{"compound": "LaMn2Si2", "space_group": "No. 139", "system": "(101)-oriented surface, film thickness 3.7 Å", "method": "GGA-PBEsol", "total magnetic moment per atom [Bohr magnetons per atom]": 1.2}
{"compound": "CoNi6", "space_group": "No. 12", "method": "vdW-DF", "total magnetic moment per atom [Bohr magnetons per atom]": 0.8}
{"compound": "zirconium cobalt hydride", "space_group": "No. 63", "system": "(100)-oriented surface, film thickness 3.5 Å", "method": "DFT-LDA", "total magnetic moment per atom [Bohr magnetons per atom]": 0.2}
{"compound": "L12 Fe3Ni", "space_group": "No. 221", "system": "(111)-oriented surface, film thickness 6.2 Å", "method": "GGA-PBEsol", "total magnetic moment per atom [Bohr magnetons per atom]": 2.2}
{"compound": "CoSnCl6", "space_group": "R3", "system": "sheet, 1 layer", "method": "DFT-LDA", "total magnetic moment per atom [Bohr magnetons per atom]": 0.4}
{"compound": "Cs3CoF6", "space_group": "No. 225", "system": "(110)-oriented surface, film thickness 6.8 Å", "method": "GGA-PBE", "remark": "not the ground state", "total magnetic moment per atom [Bohr magnetons per atom]": 0.4}
{"compound": "GdLuO3", "space_group": "Pnma", "method": "GGA-PBE", "total magnetic moment per atom [Bohr magnetons per atom]": 1.4}
{"compound": "ordered Al0.5In0.5GaCuO4", "space_group": "No. 6", "method": "GGA-PBE", "total magnetic moment per atom [Bohr magnetons per atom]": 0.1}